When BaFe4S5 (C2/m) is calculated with r²SCAN, the enthalpy of formation is -0.92 eV atom⁻¹.

We ran r²SCAN on KCuF4 (P4/mbm) and found that its enthalpy of formation is -2.19 eV atom⁻¹.